Q: What does r²SCAN give for titanite-type CaAlTaO₅?
A: The static relative permittivity is 27.5.

Task: estimate the GGA-PBEsol result for BaIr₂H₇ [Cmmm].
Answer: total magnetic moment per atom 0.00 μB per atom

Q: What does r²SCAN give for Li₅Ti₃Ge₂O₅(BO₃)₅ [P2₁/m]?
A: The formation enthalpy is -2.56 eV per atom.

Task: estimate the r2SCAN+rVV10 result for Cs₂CuPdI₅ [Pmm2].
Answer: total magnetic moment per atom 0.00 μB per atom

Q: What does r2SCAN+rVV10 give for Ca(OH)I [C2/m]?
A: The mean refractive index change per unit pressure is 17.46 10⁻³ per GPa, the highest photoelastic stress coefficient is 16.77 per TPa and the highest AO figure of merit for longitudinal acoustic waves is 13.4 10⁻¹⁵ s³/kg.

Q: What does r2SCAN+rVV10, from the optical spectrum give for tetragonal pentatantalum trisilicide?
A: The conduction-electron plasma energy is 4.03 eV.

Q: What does HSE give for UOBr4 [I4/m]?
A: The theoretical E_g (direct) is 2.33 eV.

Task: estimate the r2SCAN, of the electrons alone, at long wavelengths result for TlScSe2 [R-3m].
Answer: birefringence Δn 0.177 and refractive index 2.992

Task: estimate the r2SCAN+rVV10 result for NaAuTe [P6₃/mmc].
Answer: formation enthalpy -0.57 eV per atom

Q: What does r2SCAN+rVV10 give for RbInAl₂Te₄ [I422]?
A: The V/N is 31.8 Å³/atom.

Q: What does a learned potential, harmonic, on a structure that the potential relaxed and DFT didn't give for CsNb₂HO₅ [Pna2₁]?
A: The lowest Γ-point optical phonon frequency from a machine-learned potential (negative if imaginary) is 32 cm⁻¹, the ω_max(Γ) (MLIP, no LO-TO splitting) is 1464 cm⁻¹, the lowest phonon frequency at cell-doubling wavevectors from a machine-learning potential (negative if imaginary) is 30 cm⁻¹, the wavenumber of the largest imaginary mode from a machine-learned force field (written as negative, 0 if absent) is 0 cm⁻¹, the upper limit of the phonon spectrum predicted by an ML potential is 1519 cm⁻¹ and the average vibrational frequency calculated with a machine-learned force field is 408 cm⁻¹.

Q: What does DD-r2SCANH with spin-orbit coupling give for Zn2PCl [Pna21]?
A: The theoretical band gap is 3.65 eV.